interstitial hydrogen close to the interface of nitridated SiO2 on the polar faces of 4H-SiC, in a-SiO2 at a distance of 1.1 Å from interface 1, where the 4H-SiC (0001) Si face meets nitrided SiO2, attached to 1 C when q = +2 and 1 Si when q = -1 | DFT-r2SCAN (remark: one site in one model; the same calculation in HSE06 missed its lab check) | Fermi level above the 4H-SiC VBM at which charge states +1 and 0 have equal formation energy 1.37 eV | Fermi level above the 4H-SiC VBM at which charge states 0 and -1 have equal formation energy 1.69 eV